Within r²SCAN, a slab cut parallel to the (100) plane of C1 Ge2 Mo2 Y2 (roughly 9 angstroms thick, using the ordered phase's crystallographic axes, outermost molybdenum atoms replaced by chromium) is found to have a density of states N(E) averaged over approximately E$_F$ ± 0.2 eV of 0.432 states/eV per atom, a spin polarization near the Fermi level of -3.15 % and a largest atomic spin magnetic moment of 3.178 μ_B. Within PET-OMAD-S (machine-learned potential), the (11-20) surface of In2Ga2P3As [P3m1] (10.1 Å film) is found to have a surface energy of 0.6 J/m². CoRuAg3Cu3 [P2/m] was studied in HSE06, where its density of states N(E) averaged over approximately E$_F$ ± 0.4 eV equals 0.330 states/eV per atom, its spin polarization near the Fermi level equals -10.29 % and its largest atomic spin magnetic moment equals 2.239 μ_B. Within PBEsol, Bi substituting for As in CuCoAs [P4/nmm] (1 in 8) is found to have a ΔE$_{sub}$ of 1.5 eV. Within HSE06, the (11$\bar{2}$0) face of titanium niobium carbide (TiNb$_3$C$_3$) [R3m, No. 160] (d$_{slab}$ = 4.6 Å) is found to have a work function φ of 3.6 eV. The (10$\bar{1}$0) face of intermetallic WCo$_5$ [P$\bar{6}$2m, No. 189] (d$_{slab}$ = 7.5 Å) was studied in PBEsol, where its density of states N(E) averaged over approximately E$_F$ ± 0.2 eV equals 1.341 states/eV per atom, its spin polarization near the Fermi level equals -49.58 % and its largest atomic spin magnetic moment equals 1.446 μ_B. Within PBEsol, the (010) surface of KNaC2 [Pnma] (5.4 Å film) is found to have a surface energy of 0.4 J/m². Within r²SCAN, the (100) face of B2 Ca1 Co2 N1 [I4/mmm, No. 139] (d$_{slab}$ = 3.4 Å) is found to have a density of states N(E) averaged over approximately E$_F$ ± 0.2 eV of 0.462 states/eV per atom, a spin polarization near the Fermi level of -6.31 % and a largest atomic spin magnetic moment of 1.326 μ_B. Within PET-MAD-S 1.6 (machine-learned potential), the (11$\bar{2}$0) face of intermetallic FrZnBi [P$\bar{6}$m2, No. 187] (d$_{slab}$ = 7.0 Å) is found to have a surface energy of 0.3 J/m². Within TM, potassium rhodium telluride (KRhTe$_2$) [P$\bar{3}$m1, No. 164] is found to have a hole effective mass (harmonic mean over directions) of 0.608 m_e. The (001) face of thorium chloride (ThCl$_4$) [I4$_1$/a, No. 88] (d$_{slab}$ = 12.8 Å) was studied in r2SCAN+SOC, where its calculated smallest direct gap equals 4.100 eV. A neutral Cl vacancy in Tl3SCl [C2/m] (30-atom cell) was studied in LDA, where its calculated E$_{gap}$ (HOMO-LUMO) equals 0.000 eV. Within HSE06, the (11$\bar{2}$0) face of indium gallium aluminum arsenide (InGaAlAs$_3$) [P3m1, No. 156] (d$_{slab}$ = 6.2 Å) is found to have a calculated smallest direct gap of 1.258 eV. Within LDA, the (10-11) surface of Sc3Zr2N4 [R-3m] (8.3 Å film) is found to have a work function φ of 3.8 eV. Ba4 Bi4 Ge1 Sn1 [Cm, No. 8] was studied in GAM, where its cell volume per atom equals 42 Å³ per atom. S substituting for As in Cu2HfAs2 [P-3m1] (1 in 18) was studied in r²SCAN, where its ΔE$_{sub}$ equals -0.2 eV. gallium aluminum selenide (GaAlSe$_3$) [Cmc2$_1$, No. 36] was studied in rMGGAC, where its hole effective mass (harmonic mean over directions) equals 0.779 m_e. A neutral missing arsenic atom (next to 2 Al and 2 In) in Al2 As3 In3 P2 [Imm2, No. 44] (cell size N$_{atoms}$ = 30) was studied in r2SCAN+D3(BJ), where its calculated largest energy gap near the Fermi level equals 0.742 eV and its calculated E$_{gap}$ (HOMO-LUMO) equals 0.000 eV. Within optPBE-vdW, a neutral C vacancy in Nb4ZnSnC2 [P-6m2] (32-atom cell, from the pure elements) (remark: doubtful: it includes the strain energy of another functional's geometry) is found to have a defect formation enthalpy ΔH$_f$ of 2.6 eV. Within HSE06, the (110) face of cubic K2MnH6 [Fm-3m] (slab thickness = 11.4 Å) is found to have a geometric slab thickness excluding atomic radii of 10.69 angstrom and a shortest interatomic distance of 1.635 angstrom. Within LDA, a silicon-for-aluminum substitution (site 2 of 6) in intermetallic AgCu$_3$Al$_6$ [P3m1, No. 156] (1-in-18 replacement) (remark: doubtful: it includes the strain energy of another functional's geometry) is found to have a ΔE$_{sub}$ of 0.9 eV. A neutral missing selenium atom (site 2 of 3) in S4 Se3 Te1 Zn8 [P3m1, No. 156] (48-atom supercell, elemental reference states) was studied in HSE06, where its defect formation enthalpy ΔH$_f$ equals 3.8 eV. Cd substituting for Sr in Sr2SnO4 [Cmce] (1 in 8) was studied in r²SCAN, where its ΔE$_{sub}$ equals 4.4 eV. A platinum-for-gold substitution in intermetallic ZrAu [P4/mmm, No. 123] (1-in-16 replacement) was studied in r²SCAN, where its density of states N(E) averaged over approximately E$_F$ ± 0.4 eV equals 0.965 states/eV per atom.